Computed values

Crystal  System  Theory  Remark  Result
amorphous multicomponent oxide with In, Ga and Zn cations in a mole ratio of 2:1:3  Zn atom (bonded to 4 O at 1.96 to 2.01 Å), defect-free, quenched sample 1  LAK on r2SCAN geometries  such values missed their lab check; a learned potential made the glass  quadrupole coupling C_Q of ⁶⁷Zn -10.7 MHz
amorphous InGaZnO4 of low density (5.24 g/cm³)  Zn atom (bonded to 4 O; 3.60 Å from the defect) at interstitial H (charge +1; as a hydroxyl; nearest metals Zn at 2.4 Å, In at 2.5 Å, In at 2.7 Å, In at 2.7 Å and Zn at 3.6 Å)  LAK on r2SCAN geometries  such values missed their lab check; a learned potential made the glass  quadrupole coupling C_Q of ⁶⁷Zn -22.3 MHz
amorphous multicomponent oxide with In, Ga and Zn cations in a mole ratio of 3:1:2  Zn atom (bonded to 4 O at 1.91 to 2.00 Å) (the lower in coupling of 2 such), defect-free, quenched sample 1  r2SCAN meta-GGA  such values missed their lab check; a learned potential made the glass  quadrupole coupling C_Q of ⁶⁷Zn 14.4 MHz; field-gradient asymmetry η 0.65
a-In-Zn-O (cation ratio In:Zn = 1:3)  Zn atom (bonded to 5 O; 3.75 Å from the defect) at an O vacancy (charge +2; the missing O was bonded to 3 In and 1 Zn; nearest metals Zn at 1.7 Å, In at 2.6 Å, In at 2.7 Å, In at 2.8 Å and Zn at 3.2 Å)  HSE06 on r2SCAN geometries  such values missed their lab check; a learned potential made the glass; includes a lasting rearrangement of the glass  quadrupole coupling C_Q of ⁶⁷Zn 20.3 MHz
amorphous multicomponent oxide with In, Ga and Zn cations in a mole ratio of 2:1:2  Zn atom (bonded to 5 O; 3.80 Å from the defect) at interstitial H (charge -1; as H on metal; nearest metals Zn at 1.8 Å, In at 1.8 Å, Zn at 3.0 Å, Ga at 3.0 Å and In at 3.0 Å)  LAK on r2SCAN geometries  such values missed their lab check; a learned potential made the glass; usually not the lowest form at this charge; includes a lasting rearrangement of the glass  quadrupole coupling C_Q of ⁶⁷Zn 10.6 MHz
amorphous multicomponent oxide with In, Ga and Zn cations in a mole ratio of 1:3:2  Zn atom (bonded to 4 O; 2.93 Å from the defect) at interstitial H (charge +1; as a hydroxyl; nearest metals Ga at 2.4 Å, Zn at 2.5 Å, Zn at 2.8 Å, Zn at 2.9 Å and Zn at 2.9 Å)  r2SCAN meta-GGA  such values missed their lab check; a learned potential made the glass  quadrupole coupling C_Q of ⁶⁷Zn -17.9 MHz; field-gradient asymmetry η 0.87
amorphous multicomponent oxide with In, Ga and Zn cations in a mole ratio of 5:1:6  Zn atom (bonded to 4 O; 3.05 Å from the defect) at interstitial H (charge +1; as a hydroxyl; nearest metals Zn at 2.5 Å, In at 2.5 Å, Ga at 2.6 Å, Zn at 2.7 Å and Zn at 3.0 Å)  HSE06 on r2SCAN geometries  such values missed their lab check; a learned potential made the glass; includes a lasting rearrangement of the glass  quadrupole coupling C_Q of ⁶⁷Zn 14.9 MHz
a-In-Zn-O (cation ratio In:Zn = 1:1)  Zn atom (bonded to 4 O; 3.04 Å from the defect) at an O vacancy holding two H (charge 0; as two H on metals; the missing O was bonded to 4 In; nearest metals In at 2.1 Å, In at 2.2 Å, In at 2.2 Å, In at 2.3 Å and Zn at 3.5 Å)  HSE06 on r2SCAN geometries  such values missed their lab check; a learned potential made the glass  quadrupole coupling C_Q of ⁶⁷Zn 24.4 MHz
amorphous multicomponent oxide with In, Ga and Zn cations in a mole ratio of 1:1:4  Zn atom (bonded to 4 O; 3.23 Å from the defect) at an O vacancy (charge +2; the missing O was bonded to 1 In, 1 Ga and 2 Zn; nearest metals Ga at 2.0 Å, Zn at 2.1 Å, Zn at 2.6 Å, In at 2.7 Å and Zn at 3.2 Å)  HSE06 on r2SCAN geometries  such values missed their lab check; a learned potential made the glass; includes a lasting rearrangement of the glass  quadrupole coupling C_Q of ⁶⁷Zn -18.2 MHz
amorphous multicomponent oxide with In, Ga and Zn cations in a mole ratio of 1:1:2  Zn atom (bonded to 4 O at 1.92 to 2.09 Å), defect-free, quenched sample 4  LAK on r2SCAN geometries  such values missed their lab check; a learned potential made the glass  quadrupole coupling C_Q of ⁶⁷Zn 32.7 MHz
amorphous In-Ga-Zn oxide (In:Ga:Zn = 5:1:3)  Zn atom (bonded to 4 O; to 5 O without the defect; 2.96 Å from the defect) at interstitial H (charge -1; as a hydroxyl; nearest metals Zn at 2.6 Å, In at 2.6 Å, Zn at 3.0 Å, In at 3.0 Å and In at 3.2 Å)  LAK on r2SCAN geometries  such values missed their lab check; a learned potential made the glass; it may ionize in a larger cell; metals trap two of the electrons, and in HSE06 such forms are almost never as stable as charge +1; includes a lasting rearrangement of the glass  quadrupole coupling C_Q of ⁶⁷Zn 34.2 MHz
a-Ga-Zn-O (cation ratio Ga:Zn = 1:5)  Zn atom (bonded to 4 O at 1.91 to 2.02 Å) (the 3rd highest in coupling of 3 such), defect-free, quenched sample 1  r2SCAN with semicore states  such values missed their lab check; a learned potential made the glass  quadrupole coupling C_Q of ⁶⁷Zn -18.8 MHz
amorphous multicomponent oxide with In, Ga and Zn cations in a mole ratio of 1:3:6  Zn atom (bonded to 4 O at 1.93 to 2.04 Å), defect-free, quenched sample 1  r2SCAN with semicore states  such values missed their lab check; a learned potential made the glass  quadrupole coupling C_Q of ⁶⁷Zn -16.9 MHz
amorphous multicomponent oxide with In, Ga and Zn cations in a mole ratio of 2:2:1  Zn atom (bonded to 5 O; 2.55 Å from the defect) at interstitial H (charge +1; as a hydroxyl; nearest metals Ga at 2.4 Å, Zn at 2.5 Å, Ga at 2.5 Å, Ga at 2.8 Å and In at 2.9 Å)  HSE06 on r2SCAN geometries  such values missed their lab check; a learned potential made the glass; includes a lasting rearrangement of the glass  quadrupole coupling C_Q of ⁶⁷Zn 15.2 MHz
amorphous multicomponent oxide with In, Ga and Zn cations in a mole ratio of 2:1:1  Zn atom (bonded to 5 O; 2.65 Å from the defect) at an O vacancy (charge +2; the missing O was bonded to 2 In and 1 Ga; nearest metals In at 2.2 Å, Ga at 2.7 Å, Zn at 2.7 Å, In at 2.7 Å and Zn at 3.0 Å)  r2SCAN meta-GGA  such values missed their lab check; a learned potential made the glass  quadrupole coupling C_Q of ⁶⁷Zn 7.1 MHz; field-gradient asymmetry η 0.32
amorphous multicomponent oxide with In, Ga and Zn cations in a mole ratio of 4:2:3  Zn atom (bonded to 5 O at 1.93 to 2.48 Å), defect-free, quenched sample 5  HSE06 on r2SCAN geometries  such values missed their lab check; a learned potential made the glass  quadrupole coupling C_Q of ⁶⁷Zn -18.4 MHz
amorphous Ga-Zn oxide (Ga:Zn = 1:1)  Zn atom (neighbours O at 1.96, 2.04 and 2.35 Å; H at 1.60 Å; nearest metal Ga at 2.64 Å; 1.6 Å from the defect) at an O vacancy holding one H (charge -1; as H on metal; the missing O was bonded to 1 Ga and 3 Zn; nearest metals Ga at 1.5 Å, Zn at 1.7 Å, Zn at 1.8 Å, Zn at 2.0 Å and Ga at 3.3 Å)  HSE06 on r2SCAN geometries  such values missed their lab check; a learned potential made the glass; metals trap two of the electrons, and in HSE06 such forms are almost never as stable as charge +1  quadrupole coupling C_Q of ⁶⁷Zn -28.5 MHz; field-gradient asymmetry η 0.68
a-In-Zn-O (cation ratio In:Zn = 1:2)  Zn atom (bonded to 4 O; 3.88 Å from the defect) at an O vacancy (charge +2; the missing O was bonded to 3 In and 2 Zn; nearest metals Zn at 2.2 Å, In at 2.4 Å, In at 2.4 Å, Zn at 2.4 Å and In at 2.6 Å)  r2SCAN meta-GGA  such values missed their lab check; a learned potential made the glass  quadrupole coupling C_Q of ⁶⁷Zn 23.5 MHz; field-gradient asymmetry η 0.38
a-Ga-Zn-O (cation ratio Ga:Zn = 1:2)  Zn atom (neighbours O at 2.00, 2.03 and 2.03 Å; H at 1.60 Å; nearest metal Zn at 2.79 Å; 1.6 Å from the defect) at interstitial H (charge -1; as H on metal; nearest metals Zn at 1.6 Å, Zn at 1.8 Å, Zn at 2.8 Å, Zn at 3.2 Å and Ga at 3.3 Å)  LAK on r2SCAN geometries  such values missed their lab check; a learned potential made the glass; usually not the lowest form at this charge; includes a lasting rearrangement of the glass  quadrupole coupling C_Q of ⁶⁷Zn 26.2 MHz; field-gradient asymmetry η 0.68
a-In-Zn-O (cation ratio In:Zn = 2:1)  Zn atom (bonded to 4 O; 3.70 Å from the defect) at interstitial H (charge -1; as a hydroxyl; nearest metals Zn at 2.2 Å, In at 2.6 Å, Zn at 2.9 Å, In at 3.1 Å and In at 3.1 Å)  LAK on r2SCAN geometries  such values missed their lab check; a learned potential made the glass; the structure isn't a minimum in HSE06; it may ionize in a larger cell; metals trap two of the electrons, and in HSE06 such forms are almost never as stable as charge +1; includes a lasting rearrangement of the glass  quadrupole coupling C_Q of ⁶⁷Zn 18.5 MHz
amorphous multicomponent oxide with In, Ga and Zn cations in a mole ratio of 1:2:1  Zn atom (bonded to 5 O; 3.66 Å from the defect) at an O vacancy holding one H (charge -1; as H on metal; the missing O was bonded to 2 In and 1 Ga; nearest metals Ga at 1.6 Å, In at 1.9 Å, In at 2.3 Å, In at 3.2 Å and Zn at 3.3 Å)  LAK on r2SCAN geometries  such values missed their lab check; a learned potential made the glass; metals trap two of the electrons, and in HSE06 such forms are almost never as stable as charge +1  quadrupole coupling C_Q of ⁶⁷Zn -26.3 MHz